Compound & Symmetry & System & Method & Remark & Result & experiment \\
\hline
ordered In0.5Ga0.5Sb(11-20) & P3m1, trigonal & t_film = 4.5 Å & SevenNet-0 (machine-learned potential) & - & specific surface energy 0.26 J m⁻² & - \\
AgCrTiS4 & Imma, orthorhombic & - & r2SCAN & - & net magnetization 0.43 μ_B/atom & - \\
Ti8CN3 & Cmmm & (100) surface, 3.5 Å film & LDA & - & DOS near EF (about ±0.2 eV) 0.988 states/eV per atom & - \\
LiTiO2 & P4/mmm & (110) surface, 4.2 Å film & PBEsol & - & specific surface energy 0.94 J m⁻² & - \\
rocksalt titanium nitride(110) & - & t_film = 7.5 Å & LDA & - & WF 3.35 eV & TiN (Fm-3m): work function 3.74 eV \\
Zr3NbC4 & R-3m, rhombohedral & S_C (next to 6 Zr), sublattice concentration 1/16 & WC & - & DOS near EF (about ±0.4 eV) 0.250 states/eV per atom & - \\
Sb2Se2Te & R3m, rhombohedral & nanosheet, 3 layers thick & optB88-vdW & doubtful & conduction band minimum below the vacuum level 5.48 eV & - \\
SnPtSeS3 & - & nanosheet & HSE06 & - & computed band-gap energy 2.12 eV & - \\